Simulation summary

Ca2CuFeO3S (P4/nmm), (100) surface, 7.5 Å film; r2SCAN meta-GGA; ionization potential 3.85 eV
Zr2WMo3 (R-3m), neutral W-on-Mo antisite, 24-atom cell, from the pure elements; DFT-LDA (remark: doubtful: it includes the strain energy of another functional's geometry); defect formation energy -0.03 eV
tetragonal AgLaMgCa(110) slab (P4mm, #99), 5.3 Å film; DFT (PBEsol); surface energy 0.77 J/m²
rhombohedral Zn₂Hg₂CdTe₅ (R3m, #160); Stillinger-Weber (force field); elastic constant C44 14.46 GPa; Poisson's ratio (Hill average) 0.333; longitudinal speed of sound in a polycrystal 3.236 km/s; transverse speed of sound in a polycrystal 1.619 km/s; elastic Debye temperature 171.3 K
hexagonal BaLiP (P6₃/mmc, #194); MS2 (remark: doubtful: it includes the strain energy of another functional's geometry); energy of formation -1.04 eV per atom
tetragonal aluminium monoxycarbide (Al₂CO) (I4̄2d, #122), (110) face, 7.8 Å film; LAK; electron affinity 3.53 eV
cubic Ni₃Ta (Pm3̄n, #223), niobium substitutional on tantalum, 1 in 8; DFT-LDA (remark: doubtful: it includes the strain energy of another functional's geometry); substitution energy 0.21 eV
trigonal Pd₂₅Ge₉ (P3̄, #147), gold substitutional on palladium (next to 3 Ge and 9 Pd), 1 in 25; r2SCAN+D3(BJ); substitution energy 0.64 eV
trigonal Ce₂N₂Se(101̄1) slab (P3̄m1, #164), 6.1 Å film; r2SCAN+D3(BJ)-ATM (remark: doubtful: it includes the strain energy of another functional's geometry); surface energy 1.46 J/m²
FeGa4 (Im-3m), neutral Fe-on-Ga antisite, 25-atom cell; PBEsol+DMFT; largest lasting moment of a d shell in the paramagnet 2.052 μB; largest instantaneous moment of a d shell 2.361 μB
tetragonal Rh₂IrHf (P4/mmm, #123), neutral hafnium vacancy, 32-atom cell, from the pure elements; r2SCAN+D3(BJ)-ATM; defect formation energy 6.12 eV
tetragonal RhMo₄V₅(110) slab (P4/mmm, #123), 6.4 Å film; HSE06 hybrid DFT (remark: doubtful: it includes the strain energy of another functional's geometry); surface energy 3.05 J/m²
monoclinic AlGaInSb₃ (Pm, #6), neutral indium on the gallium site (site 1 of 2), 48-atom cell, from the pure elements; r2SCAN meta-GGA; defect formation energy -0.06 eV
HfTiSSe3 (P3m1), Sb substituting for Se (site 6 of 6), 1 in 18; r2SCAN+D3(BJ)+SOC; density of states within about 0.4 eV of the Fermi level 0.337 states/eV per atom
trigonal ordered Sn₀.₀₆₂₅Si₀.₉₃₇₅ (P3m1, #156), neutral silicon vacancy (site 11 of 15), 64-atom cell, Sn-rich; HSE06 hybrid DFT (remark: doubtful: it includes the strain energy of another functional's geometry); defect formation energy 3.10 eV
orthorhombic ZnMg₂O₃(100) slab (Cmc2₁, #36), 9.8 Å film; HSEsol; ionization potential 6.51 eV
delafossite AgInO2 (R-3m), Rh substituting for Ag, 1 in 7; WC (remark: doubtful: it includes the strain energy of another functional's geometry); substitution energy 1.84 eV
Ag2Sn (C2/m); HSE06 hybrid DFT; density of states within about 0.4 eV of the Fermi level 0.287 states/eV per atom
monoclinic tungsten diarsenide (WAs₂) (C2/m, #12); r2SCAN+D3(BJ)-ATM; density of states within about 0.4 eV of the Fermi level 0.368 states/eV per atom
Ba2MgAl2As4 (C2/m), (010) surface, 8.1 Å film; HSE06 hybrid DFT (remark: doubtful: it includes the strain energy of another functional's geometry); surface energy 0.82 J/m²
orthorhombic Rh₂Fe₂SrBaP₄ (C222, #21); DFT (PBEsol); longitudinal speed of sound in a polycrystal 5.298 km/s; transverse speed of sound in a polycrystal 3.028 km/s; elastic Debye temperature 384.4 K
tetragonal Ga₃Co₄Ru (P4/mmm, #123); r2SCAN meta-GGA; theoretical band gap 0.00 eV
rhombohedral Cd₃Mg₂SSe₄(112̄0) slab (R3m, #160), 8.4 Å film; PET-MAD-S 1.6 (machine-learned potential); surface energy 0.43 J/m²
tetragonal ScMg₄Se₅(100) slab (I4/mmm, #139), 7.7 Å film; r2SCAN meta-GGA; work function 3.19 eV